| Crystal | Case | Functional | Shortest bond from adsorbate B to surface Rh [Å] | Shortest bond from adsorbate H to surface Rh [Å] | Longest B-H bond length within the adsorbate [Å] |
|---|---|---|---|---|---|
| BH2 adsorbed on Rh(111) precovered with 2.5 Me-amd per nm² | 1.57 nm² cell, Me-amd: N,N'-dimethylacetamidinate | rev-vdW-DF2 | 2.10 | 1.65 | 1.45 |